Calculated properties

TaMnIr2 (I-4m2) | HSE06 (remark: not the ground state) | lowest Γ-point phonon frequency excluding acoustic modes (imaginary reported as negative) 109.9 cm⁻¹
ordered AlAs0.2Sb0.8 (R3m) | PET-MAD-S 1.6 (machine-learned potential) | lowest Γ-point phonon frequency excluding acoustic modes (imaginary reported as negative) 38.82 cm⁻¹ | orientation-averaged phonon thermal conductivity at room temperature 30.98 W/(m·K) | basal-plane (⊥ c) lattice thermal conductivity at room temperature 33.99 W/(m·K) | direction-averaged lattice contribution to the thermal conductivity at room temperature with every element isotopically pure 31.60 W/(m·K)
Ir2RhZn (I-4m2) | GGA-PBEsol | lowest Γ-point phonon frequency excluding acoustic modes (imaginary reported as negative) 141.7 cm⁻¹ | phonon-induced electrical resistivity parallel to the basal plane at room temperature 8.895 micro-ohm cm | phonon contribution to the c-axis resistivity at room temperature 15.31 micro-ohm cm | electron-phonon coupling constant λ 0.222 | electron mean free path at room temperature 11.35 nm
zinc silicon nitride (R-3m), P = 4 GPa | GGA-PBEsol | lowest Γ-point phonon frequency excluding acoustic modes (imaginary reported as negative) 105.3 cm⁻¹ | orientation-averaged phonon thermal conductivity at room temperature 14.90 W/(m·K) | basal-plane (⊥ c) lattice thermal conductivity at room temperature 18.83 W/(m·K) | direction-averaged lattice contribution to the thermal conductivity at room temperature with every element isotopically pure 15.32 W/(m·K)
SrMgAu2In2 (P-3m1) | HSEsol | lowest Γ-point phonon frequency excluding acoustic modes (imaginary reported as negative) 44.12 cm⁻¹
beryllium monoxide (P42/mnm), +2% strain along the [110] axis, no transverse cell relaxation | LDA | lowest Γ-point phonon frequency excluding acoustic modes (imaginary reported as negative) 188.1 cm⁻¹
Ca2MgNSb (P4/mmm) | PET-OMAD-S (machine-learned potential) | lowest Γ-point phonon frequency excluding acoustic modes (imaginary reported as negative) 67.10 cm⁻¹
ordered Ge0.5Si2.5C (P3m1) | HSE06 | lowest Γ-point phonon frequency excluding acoustic modes (imaginary reported as negative) 81.47 cm⁻¹
Ti3S2Te4 (P3m1) | r²SCAN+rVV10 | lowest Γ-point phonon frequency excluding acoustic modes (imaginary reported as negative) 20.28 cm⁻¹
CsRbKP (F-43m) | PET-MAD-S 1.6+D3(BJ) (machine-learned potential) | lowest Γ-point phonon frequency excluding acoustic modes (imaginary reported as negative) 74.76 cm⁻¹
Cd2SnS2Te (P3m1), using the Cd2ZnS2Te cell parameters | r²SCAN | lowest Γ-point phonon frequency excluding acoustic modes (imaginary reported as negative) -45.08 cm⁻¹
LiSc2NbO6 (R3), +4.5% equibiaxial strain in (0001), other strain components zero | HSE06 | lowest Γ-point phonon frequency excluding acoustic modes (imaginary reported as negative) 141.3 cm⁻¹
ordered Si0.5Ge0.5 (Amm2), strained +1.5% in shear between [100] and [001] | GFN1-xTB (tight binding) | lowest Γ-point phonon frequency excluding acoustic modes (imaginary reported as negative) 60.15 cm⁻¹
Na2RuCl6 (R-3), using the Na2RuBr6 cell parameters | rVV10 | lowest Γ-point phonon frequency excluding acoustic modes (imaginary reported as negative) 38.53 cm⁻¹
HfZrMoIr (F-43m) | BEEF-vdW | lowest Γ-point phonon frequency excluding acoustic modes (imaginary reported as negative) 134.8 cm⁻¹
CsAgH2I4 (I422) | GGA-PBEsol | lowest Γ-point phonon frequency excluding acoustic modes (imaginary reported as negative) -72.15 cm⁻¹